According to r2SCAN+rVV10, H2 adsorbed on GaN(0001) with NH2 on 3/4 of the top Ga atoms and NH3 on the remaining 1/4 (coverage 0.95 per nm², intact) (remark: not checked against measurements; the slab has an unscreened polarization field) has an adsorption energy (negative if bound) of -0.05 eV.
At the RPBE-D3//r2SCAN+rVV10 level, acetylacetone (enol) adsorbed on bare anatase TiO2(001) (coverage 0.78 per nm², intact) (remark: the real surface's reconstruction is left out; the surface is metastable, as it has a lower form; at best metastable, as a reacted form is lower in r2SCAN+rVV10; a bond of the surface opens) shows an adsorption energy (negative if bound) of -1.63 eV.
According to r2SCAN+rVV10//rev-vdW-DF2, HCOOH adsorbed on Ru(0001) precovered with 2.9 CH2CHCH2 per nm² (1.02 nm² cell) (remark: the same calculation in rev-vdW-DF2 missed its lab check on clean surfaces) has an adsorption energy (negative if bound) of -0.97 eV and a change in adsorption energy from the clean surface (positive if weaker) of 0.05 eV.
At the ωB97M-V//r2SCAN+rVV10 level, O3 on the bare dimer-reconstructed (100) surface of diamond, (2×1) with symmetric dimers (coverage 0.99 per nm², intact) (remark: the same calculation in r2SCAN+rVV10 missed its lab check) shows an adsorption energy (negative if bound) of -5.45 eV.
According to r2SCAN+rVV10//rev-vdW-DF2, RhCl3 adsorbed on NH-precovered Rh(111) with 7.9 NH per nm² (1.01 nm² cell) (remark: the same calculation in rev-vdW-DF2 missed its lab check on clean surfaces; the slab's lower magnetic state isn't used) has an adsorption energy (negative if bound) of -4.04 eV.
At the HSE06-D3//r2SCAN+rVV10 level, Mo(CO)6 on the fully Si–H terminated 4H-SiC(0001) surface (coverage 1.02 per nm², intact) (remark: not checked against measurements) shows an adsorption energy (negative if bound) of -0.43 eV.
At the r2SCAN+rVV10//rev-vdW-DF2 level, Al(N(CH3)2)Cl2 fragment on the aluminum-terminated NiAl(100) surface (remark: the same calculation in rev-vdW-DF2 missed its lab check) shows an adsorption energy (negative if bound) of -3.28 eV and a formation energy (against Al(s), CH4(g), NH3(g), HCl(g) and H2(g)) of -3.66 eV.
According to RPBE//rev-vdW-DF2, Ni(acac)2 adsorbed on Ni/Si-terminated NiSi(111) precovered with 7.8 Ni per nm² (1.54 nm² cell, acac: acetylacetonate) (remark: the same calculation in rev-vdW-DF2 missed its lab check on clean surfaces) has an adsorption energy (negative if bound) of -0.25 eV and a change in adsorption energy from the clean surface (positive if weaker) of -0.25 eV.
According to RPBE-D3//r2SCAN+rVV10, aniline adsorbed on bare tetragonal SrTiO3(001), TiO2-ended (coverage 0.83 per nm², intact) (remark: the real surface's reconstruction is left out) has an adsorption energy (negative if bound) of -1.35 eV.
According to optB88-vdW//rev-vdW-DF2, Si3H8_ad on the Si termination of tetragonal WSi2(112) already bearing F adatoms at an areal density of 14.5 nm⁻² (1.24 nm² cell) (remark: the same calculation in rev-vdW-DF2 missed its lab check on clean surfaces; the surface itself rearranges; the layer rearranges into a lower form than its reference; the layer has a lower arrangement that the search missed; may include a further rebuilding of the surface) has an adsorption energy (negative if bound) of -0.56 eV and a change in adsorption energy from the clean surface (positive if weaker) of 0.08 eV.
At the rev-vdW-DF2//r2SCAN+rVV10 level, Zr(NEtMe)4 adsorbed on bare rutile SnO2(110) (coverage 0.58 per nm², intact) (remark: not checked against measurements; the gap nearly closes, so it's sensitive to the cell and method; depends on the slab's thickness; at best metastable, as a reacted form is lower in r2SCAN+rVV10) shows an adsorption energy (negative if bound) of -2.92 eV.
According to r2SCAN+rVV10//rev-vdW-DF2, SiCl4 adsorbate on tetragonal MoSi2(112) (Si termination) precovered with C6H6 at 1.8 nm⁻² (1.65 nm² cell) (remark: the same calculation in rev-vdW-DF2 missed its lab check on clean surfaces) has an adsorption energy (negative if bound) of -0.55 eV.